DFT results

BiSrSbO6 [P312] was studied in BLYP+D4, where its volume equals 15.4 Å³ per atom. the Na3HF2(001) surface [C2/m] (19.0 Å slab) was studied in PET-MAD-S 1.6 (machine-learned potential), where its surface energy equals 0.49 J/m².